- a free-standing (101) film of 6 cation layers cut from anatase (I41/amd) TiO2, 2×1 cell, bare, doped with 1 Ce for Ti per 39 Å² cell, dopants in the middle layers: one-shot HSE06 on r2SCAN+rVV10 orbitals and geometries (remark: not checked against measurements; one-shot gaps come out too wide in this compound; the k-mesh can miss a band edge) electron affinity (EA) at the higher-vacuum-level face 4.00 eV, electron affinity Eea of the termination with the lower vacuum energy 3.96 eV, theoretical electronic band gap (counting any surface states) 4.36 eV
- GaN, aluminum–scandium complex (Al_Ga–Sc_Ga), charge 0, atom: Sc with 4 N at 2.06 to 2.07 Å, part of the defect: r2SCAN ΔSCF (remark: such values missed their lab check, which had only other elements) Sc 2p binding energy minus that of scandium substituting for gallium in charge state 0 0.03 eV, initial-state component of the Sc 2p XPS chemical shift, referenced to scandium substituting for gallium in the 0 charge state 0.03 eV, final-state screening term in ΔEB(Sc 2p) relative to Sc_Ga(q = 0) 0.00 eV
- 2H-WSe2 (P6_3/mmc, #194), tantalum–vacancy complex (Ta_W–V_Se), 2H polytype, at the measured lattice, charge -1, atom: Ta with 5 Se at 2.54 to 2.57 Å and 2 W at 3.09 Å, part of the defect: PBEsol ΔSCF on r2SCAN geometries (remark: such values missed their lab check, which had only other elements; the frozen core may make Ta's shifts 10 to 20% too large) Ta 4f binding energy minus that of tantalum substituting for tungsten in charge state -1 0.09 eV
- zircon (ZrSiO4), zirconium-site vacancy (V_Zr), μ_tot(q = -1) = 1 μB, μ_tot(q = -2) = 0 μB: HSE06 hybrid DFT (remark: one charge is never the lowest (negative U)) mass-weighted lattice relaxation ΔQ between the -1 and -2 charge states 2.17 amu^½ Å, max. atomic displacement, -1/-2 0.18 Å
- beta-Ga2O3 (C2/m, #12), substitutional potassium on the gallium site (K_Ga), gallium site having 6 oxygen neighbours, mean distance 2.00 Å, excess of spin-up over spin-down worth 1 μB at charge +1 and 0 μB at charge 0: r2SCAN meta-GGA (remark: the same atoms are lower as another defect) mass-weighted lattice relaxation ΔQ between the +1 and 0 charge states 2.33 amu^½ Å, max. atomic displacement, +1/0 0.18 Å
- a-InGaZnO (In:Ga:Zn = 3:2:1), Zn atom (with a share of the trapped electrons; neighbours O at 1.94, 2.04 and 2.21 Å; nearest metal Ga at 2.51 Å; 1.56 Å from the defect) at an O vacancy (charge 0; the missing O was bonded to 1 Ga and 3 Zn; nearest metals Zn at 1.6 Å, Ga at 1.7 Å, Zn at 2.3 Å, Zn at 2.5 Å and In at 3.2 Å): HSE06 on r2SCAN geometries (remark: such values missed their lab check; a learned potential made the glass; the sign means little, as η is near 1) ⁶⁷Zn NQCC (C_Q) 21.6 MHz, ηQ 0.94
- MFM capacitor at V = 0 (film: Pca21 Hf0.5Zr0.5O2 (111), both electrodes: Ru (0001)), 6 cation planes thick, ordered alloy, hcp Ru strained to fit the film, abrupt single-domain model, polarization counted from cubic fluorite, with Sn in place of all the outermost cations at its top interface, polarized toward the top interface: r2SCAN+rVV10 (remark: not checked against measurements) bulk-normalized out-of-plane polarization at the film's midplane 113 %
- the gas-phase dissociation Zr(OMe)4(OMe2) → Zr(OMe)4 + Me2O: PBE0-D3(BJ)//ωB97X-D3(BJ) (remark: not checked against measurements) bond strength (BDE, 0 K) 0.37 eV
- gaseous ZrCp(NMe2), name: (cyclopentadienyl)(dimethylamido)zirconium: CCSD(T)//ωB97X-D3(BJ) (remark: not checked against measurements; a ground state's spin is unsure) adiabatic electron affinity 0.33 eV, anion vertical detachment energy 0.34 eV
- In-Zn-O in the amorphous phase (In:Zn at. ratio 1:3), O atom (bonded to 1 In and 2 Zn at 1.93 to 2.02 Å), pristine, quenched model 6: LAK on r2SCAN geometries (remark: such values missed their lab check; a learned potential made the glass) electric quadrupole coupling constant C_Q of the O-17 nucleus 2.11 MHz
- otherwise clean Ge(001)-2×1, reaction PH* → P* + H* (decomposition of an adsorbed fragment; the group's H moves to a surface Ge atom that is two bonds from its site) bridging the two atoms of one dimer (Ge and Ge), 2.56 nm² cell: RPBE//r2SCAN+rVV10 (remark: r2SCAN+rVV10 missed its lab check on barriers; other bonds change too; the surface rearranged as it relaxed) activation energy barrier (Ea) 1.08 eV, energy barrier of the reverse step 0.48 eV
- I-doped SnO2 (P42/mnm, 1.04% of O sites substituted, 5.7×10²⁰ cm⁻³), periodic charge-neutral dopants, lattice of the undoped crystal from r2SCAN, site point group m, no spin-orbit coupling: TASK on r2SCAN geometries (remark: the same calculation in HSE06 missed its lab check; another form is close in energy, and other methods may prefer it) Drude effective mass in the c direction of the dopant-free host with the same number of electrons in rigid bands 0.317 m0, Drude effective mass transverse to the c axis of the dopant-free host with the same number of electrons in rigid bands 0.383 m0